{"compound": "one Co atom on a free-standing octahedral (1T) PtS₂ monolayer missing one S atom from the upper face and a nearest S atom from the lower face", "method": "RPBE on r2SCAN+rVV10 geometries", "remark": "the same calculation in r2SCAN+rVV10 missed its lab check; the empty opening is metastable", "energy change from an adatom on the pristine sheet to the transition state for crossing the sheet [eV]": -0.91}
{"compound": "one Mn atom on free-standing graphene with a single C vacancy, at 2% biaxial tension", "method": "RPBE on r2SCAN+rVV10 geometries", "remark": "the same calculation in r2SCAN+rVV10 missed its lab check", "lowest-energy-site energy with respect to an adatom on the pristine monolayer [eV]": -6.18, "energy change from an adatom on the pristine sheet to the transition state for crossing the sheet [eV]": -3.90}
{"compound": "one Sb atom on a free-standing octahedral (1T) ZrS₂ monolayer missing one S atom from the upper face and a nearest S atom from the lower face", "method": "r2SCAN+rVV10", "remark": "this method missed its lab check; may not be converged; the empty opening is metastable", "energy change from an adatom on the pristine sheet to the transition state for crossing the sheet [eV]": -1.49}
{"compound": "single Ta adatom on free-standing monolayer h-BN with one B monovacancy under 6% biaxial tensile strain", "method": "rev-vdW-DF2 on r2SCAN+rVV10 geometries", "remark": "the same calculation in r2SCAN+rVV10 missed its lab check", "lowest-energy-site energy with respect to an adatom on the pristine monolayer [eV]": -11.53, "energy change from an adatom on the pristine sheet to the transition state for crossing the sheet [eV]": -11.48}
{"compound": "Pb single atom + V_Se(top) in free-standing 1H-MoSe₂ monolayer", "method": "r2SCAN+rVV10", "remark": "this method missed its lab check", "lowest-energy-site energy with respect to an adatom on the pristine monolayer [eV]": -2.38, "energy change from an adatom on the pristine sheet to the transition state for crossing the sheet [eV]": 4.18}